O25Ta3V7 (P4/n) / r2SCAN meta-GGA / magnetization M 0.00 Bohr magnetons per atom
HP-bismuth sesquioxide(11-20) / r2SCAN meta-GGA / γ_surf 0.52 J m⁻²
C2ScZr (R-3m) / r2SCAN meta-GGA / magnetization M 0.00 Bohr magnetons per atom
Cu2MoTe4 (I-42m) / r2SCAN meta-GGA / mass per unit volume 6.00 g/cc / energy above the convex hull of competing phases 31 meV per atom / crystal binding energy relative to isolated atoms 3.36 eV per atom
Pt8Ti(301) (I4/mmm) / r2SCAN meta-GGA / γ_surf 1.86 J m⁻²
MoO3Sc (P-1) / HSE06 hybrid DFT / formation energy -2.65 eV per atom
ClHf2O5Y(100) (P21/c) / r2SCAN+rVV10 / γ_surf 0.20 J m⁻²
Ga2Ge2O7 (P21/c) / HSE06 hybrid DFT / calculated smallest direct band-gap energy E_g,dir 4.56 eV
Cd27Se8Te19 (F-43m) / HSE06 hybrid DFT / calculated smallest direct band-gap energy E_g,dir 1.19 eV
B4NdOs (Pbam) / r2SCAN meta-GGA / mean atomic volume 10.8 Å³/atom
rubidium dititanate (Pbam) / r2SCAN meta-GGA / shear modulus μ 48 GPa / Young's modulus (Y) 120 GPa
Tl2Ti2O5 (C2/m) / r2SCAN meta-GGA / formation energy -2.46 eV per atom
AsCaMg2P (P2/c) / r2SCAN meta-GGA / m_h* along the heaviest direction 1.19 m₀ / energy separation between the highest and second-highest valence bands at the VBM k-point 0.14 eV / minimum energy spacing between the highest and second-highest valence bands near the band edge 0.06 eV / splitting between the spin-up and spin-down valence band maxima 0.00 eV
ZrW2O8 (P21/m) / HSE06 hybrid DFT / calculated band-gap energy 2.86 eV [lab value: ZrW2O8 (P213): band gap = 4.0 eV (powder)]
BaCaH2S2Sr (I4mm) / r2SCAN meta-GGA / formation energy -1.62 eV per atom
Ta20N19 (R-3m), (10-11) surface / r2SCAN meta-GGA / work function φ 5.21 eV